{"formula": "Hf₂SnSb₃", "sg": "P4̄m2, No. 115", "case": "(001) surface plane", "xc": "r2SCAN+rVV10", "workfunction [eV]": 4.97}
{"formula": "La₃ThN₄", "sg": "R3̄m, No. 166", "case": "(011̄8) surface plane", "xc": "DFT (PBE)", "workfunction [eV]": 1.62}
{"formula": "BaCaSb", "sg": "I4/mmm, No. 139", "case": "(001) surface plane", "xc": "DFT (PBE)", "workfunction [eV]": 1.76}
{"formula": "cubic perovskite SrTaO3", "sg": "Pm-3m", "case": "(100) surface", "xc": "r2SCAN meta-GGA", "workfunction [eV]": 2.47}
{"formula": "Hf3Nb2Ga3", "sg": "P63/mcm", "case": "(21-31) surface", "xc": "r2SCAN meta-GGA", "workfunction [eV]": 4.13}
{"formula": "CsTh₂N₃", "sg": "P3̄m1, No. 164", "case": "(0001) surface plane", "xc": "r2SCAN+rVV10", "workfunction [eV]": 1.41}
{"formula": "iridium diboride (IrB₂)", "sg": "C2/m, No. 12", "case": "(201̄) surface plane", "xc": "r2SCAN+rVV10", "workfunction [eV]": 5.79}
{"formula": "K2Pd3Ge", "sg": "R-3m", "case": "(10-11) surface", "xc": "r2SCAN meta-GGA", "workfunction [eV]": 1.99}
{"formula": "La2Ni2In", "sg": "Cmmm", "case": "(111) surface, no spin", "xc": "DFT (PBE)", "workfunction [eV]": 3.14}
{"formula": "BaNiGa₂", "sg": "Cmcm, No. 63", "case": "(010) surface plane, no spin", "xc": "r2SCAN meta-GGA", "workfunction [eV]": 1.55}
{"formula": "hexagonal rhodium monoboride", "case": "(101̄0) surface plane", "xc": "DFT (PBE)", "workfunction [eV]": 4.40}
{"formula": "Ag₃Sb", "sg": "Pmmn, No. 59", "case": "(201) surface plane", "xc": "r2SCAN meta-GGA", "workfunction [eV]": 4.48}
{"formula": "Er₂Pt", "sg": "Fm3̄m, No. 225", "case": "(331) surface plane", "xc": "r2SCAN meta-GGA", "workfunction [eV]": 2.95}
{"formula": "LaThN₂", "sg": "P6₃/mmc, No. 194", "case": "(101̄2) surface plane", "xc": "r2SCAN meta-GGA", "workfunction [eV]": 2.49}
{"formula": "YScAu", "sg": "Pnma, No. 62", "case": "(101) surface plane", "xc": "r2SCAN meta-GGA", "workfunction [eV]": 3.08}
{"formula": "CeB₂", "sg": "P6/mmm, No. 191", "case": "(101̄1) surface plane", "xc": "DFT (PBE)", "workfunction [eV]": 2.68}
{"formula": "TbNiSi₂", "sg": "Cmcm, No. 63", "case": "(110) surface plane, no spin", "xc": "r2SCAN meta-GGA", "workfunction [eV]": 3.26}
{"formula": "AcCuSi", "sg": "P6̄m2, No. 187", "case": "(112̄2) surface plane", "xc": "r2SCAN meta-GGA", "workfunction [eV]": 3.20}
{"formula": "BaIrP", "sg": "P2₁3, No. 198", "case": "(210) surface plane", "xc": "r2SCAN+rVV10", "workfunction [eV]": 3.06}
{"formula": "Ni3GaSb", "sg": "P-6m2", "case": "(11-20) surface, no spin", "xc": "r2SCAN meta-GGA", "workfunction [eV]": 4.74}
{"formula": "TbRh₂Si₂", "sg": "I4/mmm, No. 139", "case": "(116) surface plane", "xc": "r2SCAN meta-GGA", "workfunction [eV]": 3.99}
{"formula": "A15 Mo₃Al", "sg": "Pm3̄n, No. 223", "case": "(211) surface plane", "xc": "r2SCAN meta-GGA", "workfunction [eV]": 4.26}
{"formula": "CsCl-type cobalt monoaluminide", "case": "(210) surface plane, no spin", "xc": "DFT (PBE)", "workfunction [eV]": 4.33}
{"formula": "ordered ZrTa₀.₅Nb₀.₅", "sg": "Immm, No. 71", "case": "(011) surface plane", "xc": "r2SCAN+rVV10", "workfunction [eV]": 3.68}
{"formula": "dihafnium silicide (Hf₂Si)", "sg": "I4/mcm, No. 140", "case": "(101) surface plane", "xc": "r2SCAN meta-GGA", "workfunction [eV]": 3.40}
{"formula": "LiPdZn", "sg": "Cmmm", "case": "(010) surface", "xc": "r2SCAN meta-GGA", "workfunction [eV]": 2.66}
{"formula": "TiCd", "sg": "P4/nmm, No. 129", "case": "(001) surface plane", "xc": "DFT (PBE)", "workfunction [eV]": 4.02}
{"formula": "KPd₃Si", "sg": "Pm3̄m, No. 221", "case": "(100) surface plane", "xc": "r2SCAN+rVV10", "workfunction [eV]": 2.94}
{"formula": "tetragonal BaNi₂As₂", "case": "(001) surface plane, no spin", "xc": "DFT (PBE)", "workfunction [eV]": 1.32}
{"formula": "CaAcGe₃", "sg": "Cmcm, No. 63", "case": "(010) surface plane", "xc": "r2SCAN meta-GGA", "workfunction [eV]": 2.32}
{"formula": "Ir₃Ga", "sg": "I4/mmm, No. 139", "case": "(112) surface plane", "xc": "r2SCAN meta-GGA", "workfunction [eV]": 5.05}
{"formula": "AcAlSi", "sg": "Imma", "case": "(110) surface", "xc": "r2SCAN meta-GGA", "workfunction [eV]": 3.36}